Calculated properties

Within optB88-vdW//rev-vdW-DF2, the bond-breaking step CH3CH(CH3)OH* → CH3CH(CH2)OH* + hydrogen adatom on ruthenium (0001) with a preadsorbed CH2CHCH2 density of 2.9 nm⁻² (1.02 nm² cell) (remark: the same calculation in rev-vdW-DF2 missed its lab check on clean surfaces' barriers) is found to have an activation barrier relative to the adsorbed reactant of 0.95 eV.

Hf(NH3)Cl3(a) → Hf(NH3)Cl2(a) + Cl(a) on HfN(100)-Hf/N was studied in rev-vdW-DF2 (remark: this method missed its lab check), where its activation barrier relative to the adsorbed reactant equals 0.41 eV.

the reaction PH* → H* + P* on Co/Si-terminated CoSi2(110) was studied in RPBE//rev-vdW-DF2, where its activation barrier relative to the adsorbed reactant equals 0.24 eV.

the reaction Ni(CH3N(CH3)CH2C(CH3)O)(dmap)* → Ni(dmap)* + CH3N(CH3)CH2C(CH3)O* on Al-terminated Ni2Al3(10-11) (dmap: 1-dimethylamino-2-propoxide) was studied in RPBE//rev-vdW-DF2 (remark: a bond is so stretched that an adsorbate may be little more than its pieces), where its activation barrier relative to the adsorbed reactant equals 0.82 eV.

Within rev-vdW-DF2, the decomposition of CH2C(CH2)NH* into CH2C(CH2)N* and H* over Ni/Si-terminated NiSi(010) (lattice constants ordered b < a < c) (remark: this method missed its lab check) is found to have an activation barrier relative to the adsorbed reactant of 1.16 eV.

Within r2SCAN+rVV10//rev-vdW-DF2, the reaction Rh(MeCp)(chd)* → Rh(cyclo[CH2CHCHCHCHCH])(MeCp)* + H* on Rh(211) (chd: 1,3-cyclohexadiene) (remark: the same calculation in rev-vdW-DF2 missed its lab check; an adsorbate's ring lies on the surface, and has nearly left its metal; DFT didn't follow the whole path; the slab's lower magnetic state isn't used) is found to have an activation barrier relative to the adsorbed reactant of 0.11 eV.

Within rev-vdW-DF2, the reaction Al(EtCp)Cl2* → Al(EtCp)Cl* + Cl* on Al/Ir-terminated IrAl(110) (remark: this method missed its lab check; an adsorbate's ring lies on the surface, and has nearly left its metal) is found to have an activation barrier relative to the adsorbed reactant of 0.43 eV.

Within optB88-vdW//rev-vdW-DF2, the reaction CH3CH2CH2CH* → CH3CH2CH2C* + H* on Si-terminated hexagonal MoSi2(10-11) (remark: the same calculation in rev-vdW-DF2 missed its lab check) is found to have an activation barrier relative to the adsorbed reactant of 0.82 eV.

Within r2SCAN+rVV10//rev-vdW-DF2, Si2H6* → SiH3SiH2* + H* over Si-terminated Mo3Si(110) in the presence of 3.7 PF3 per nm² (1.35 nm² cell) (remark: the same calculation in rev-vdW-DF2 missed its lab check on clean surfaces' barriers; the layer rearranges into a higher form than its reference, and a lower one may exist) is found to have an activation barrier relative to the adsorbed reactant of 0.14 eV, a reverse activation barrier from the separately adsorbed products of 0.77 eV, an apparent activation barrier, referenced to the gas-phase reactant of -0.90 eV and a change in apparent activation energy relative to the clean surface, both measured from the gas phase of 0.56 eV.

the dissociation of adsorbed TaF5 into adsorbed TaF4 and F on the Ta-covered, Al-terminated Al3Ta(110) surface (17.9 Ta nm⁻²) (1.4 nm² cell) was studied in RPBE//rev-vdW-DF2 (remark: an adsorbed state may be short-lived; it may split as it lands), where its activation barrier relative to the adsorbed reactant equals 0.11 eV.

decomposition of AlH(CH3)* to AlH* + CH3* on D0₂₃-structured (I4/mmm) ZrAl3(110) with Al termination was studied in optB88-vdW//rev-vdW-DF2 (remark: the same calculation in rev-vdW-DF2 missed its lab check), where its activation barrier relative to the adsorbed reactant equals 0.54 eV.

CF2C(O)CHC(CF)O* → CC(O)CHC(CF2)O* + F*, Al/Cu-terminated η2-CuAl(001), axes b < c < a was studied in optB88-vdW//rev-vdW-DF2 (remark: the same calculation in rev-vdW-DF2 missed its lab check), where its activation barrier relative to the adsorbed reactant equals 0.42 eV.

the reaction CH3CHCHC(CH3)O* → CH3CCHC(CH3)O* + H* on Al/Cu-terminated θ-CuAl2(101) was studied in r2SCAN+rVV10//rev-vdW-DF2 (remark: the same calculation in rev-vdW-DF2 missed its lab check), where its activation barrier relative to the adsorbed reactant equals 1.28 eV and its apparent activation barrier, referenced to the gas-phase reactant equals -0.88 eV.

Within rev-vdW-DF2, the reaction WCl6* → WCl5* + Cl* on Si-terminated tetragonal WSi2(112) precovered with 4.8 CH3 per nm² (1.24 nm² cell) (remark: this method missed its lab check on clean surfaces' barriers; includes a transfer of charge that depends on the cell, and is probably overstated; the barrier may be too high, as the path starts above the reactants' lowest state; the layer rearranges into a higher form than its reference, and a lower one may exist) is found to have an activation barrier relative to the adsorbed reactant of 0.69 eV.

Within r2SCAN+rVV10//rev-vdW-DF2, loss of one Cl from adsorbed Mo((CH3)3CN)2Cl2 to give adsorbed Mo((CH3)3CN)2Cl and an adsorbed Cl atom on Mo(110) carrying 11.4 Si per nm² (1.75 nm² cell) (remark: the same calculation in rev-vdW-DF2 missed its lab check on clean surfaces' barriers; the surface itself rearranges; an adsorbed state may be short-lived) is found to have an activation barrier relative to the adsorbed reactant of 0.32 eV.

Within r2SCAN+rVV10//rev-vdW-DF2, the surface reaction HCOOH* → COOH* + H* over Ir(111) in the presence of 1.9 adsorbed acac groups per nm² (1.61 nm² cell, acac: acetylacetonate) (remark: the same calculation in rev-vdW-DF2 missed its lab check on clean surfaces' barriers) is found to have an activation barrier relative to the adsorbed reactant of 0.43 eV and a reverse activation barrier from the separately adsorbed products of 1.44 eV.

Within rev-vdW-DF2, the reaction SiCl2F2* → SiClF2* + Cl* on Si-terminated ZrSi2(021) (axes c < a < b) (remark: this method missed its lab check; DFT didn't follow the whole path) is found to have an activation barrier relative to the adsorbed reactant of 0.31 eV and an apparent activation barrier, referenced to the gas-phase reactant of 0.01 eV.

Within RPBE//rev-vdW-DF2, the reaction Si3H8* → SiH3SiH2* + SiH3* on Si-terminated PtSi(011) (axes b < a < c) precovered with 5.1 F per nm² (1.58 nm² cell) (remark: it may split as it lands; the barrier may be too high, as the path starts above the reactants' lowest state; the surface itself rearranges; the layer rearranges into a higher form than its reference, and a lower one may exist; the reactant is unbound in this method, so this means little) is found to have an activation barrier relative to the adsorbed reactant of 3.52 eV.

Within rev-vdW-DF2, the reaction Al(N(CH3)2)3* → Al(N(CH3)2)2* + N(CH3)2* on Al/Sc-terminated Al3Sc(111) precovered with 2.0 (MeCp) per nm² (2.03 nm² cell) (remark: this method missed its lab check on clean surfaces' barriers; the surface itself rearranges) is found to have an activation barrier relative to the adsorbed reactant of 0.50 eV, an apparent activation barrier, referenced to the gas-phase reactant of -0.95 eV and a change in apparent activation energy relative to the clean surface, both measured from the gas phase of 0.59 eV.

Within r2SCAN+rVV10//rev-vdW-DF2, the reaction Ta(Cp)* → Ta(cyclo[CCHCHCHCH])* + H* on Si-terminated TaSi2(10-12) precovered with 11.8 Si per nm² (1.53 nm² cell) (remark: the same calculation in rev-vdW-DF2 missed its lab check on clean surfaces' barriers) is found to have an activation barrier relative to the adsorbed reactant of 2.26 eV, a reverse activation barrier from the separately adsorbed products of 2.13 eV and a change in apparent activation energy relative to the clean surface, both measured from the gas phase of -0.03 eV.

the reaction Al(EtCp)(CH3)2* → Al(EtCp)(CH3)* + CH3* on Al/Ni-terminated NiAl(110) was studied in rev-vdW-DF2 (remark: this method missed its lab check; an adsorbate's ring lies on the surface, and has nearly left its metal), where its activation barrier relative to the adsorbed reactant equals 0.17 eV.

the reaction AlH(CH3)2* → Al(CH3)2* + H* on Al-terminated RuAl(100) precovered with 1.9 PF3 per nm² (1.07 nm² cell) was studied in r2SCAN+rVV10//rev-vdW-DF2 (remark: the same calculation in rev-vdW-DF2 missed its lab check on clean surfaces' barriers; it may split as it lands), where its activation barrier relative to the adsorbed reactant equals 1.03 eV.

the reaction Ti(N(CH3)2)3(Cp)* → Ti(CH3NCH2)(N(CH3)2)2(Cp)* + H* on Si-terminated C54-TiSi2(111) precovered with 8.8 Cl per nm² (1.82 nm² cell) was studied in optB88-vdW//rev-vdW-DF2 (remark: the same calculation in rev-vdW-DF2 missed its lab check on clean surfaces' barriers; the surface itself rearranges; the layer rearranges into a lower form than its reference; an adsorbed state may be short-lived; counts from the reactant's rearranged layer; may include a further rebuilding of the surface; only an estimate, as no saddle converged), where its activation barrier relative to the adsorbed reactant equals 0.36 eV.

Al(C5H5)Cl2* → AlCl2* + C5H5* over Al/Co-terminated CoAl(110) was studied in optB88-vdW//rev-vdW-DF2 (remark: the same calculation in rev-vdW-DF2 missed its lab check; an adsorbate's ring lies on the surface, and has nearly left its metal), where its activation barrier relative to the adsorbed reactant equals 0.59 eV.

the reaction AlH3* → AlH2* + H* on Pt(111) was studied in optB88-vdW//rev-vdW-DF2 (remark: the same calculation in rev-vdW-DF2 missed its lab check), where its activation barrier relative to the adsorbed reactant equals 0.03 eV and its apparent activation barrier, referenced to the gas-phase reactant equals -3.26 eV.

I loss from adsorbed Mo(NH3)I2 to give Mo(NH3)I* and I* on β-Mo2N(001) with Mo/N termination was studied in rev-vdW-DF2 (remark: this method missed its lab check; the saddle has no imaginary mode on a rigid slab; the saddle is mainly another motion than the bond's breaking), where its activation barrier relative to the adsorbed reactant equals 0.01 eV.

Within RPBE//rev-vdW-DF2, the reaction Co(iPr-dad)2* → Co(CH3CH(CH3)NCHCNCH(CH3)CH3)(iPr-dad)* + H* on Co/Si-terminated CoSi(100) precovered with 1.9 N(CH3)2 per nm² (1.56 nm² cell, iPr-dad: 1,4-diisopropyl-1,4-diazabutadiene) (remark: the reactant is unbound in this method, so this means little; the top lies below the separated reactants or products) is found to have an activation barrier relative to the adsorbed reactant of -0.32 eV.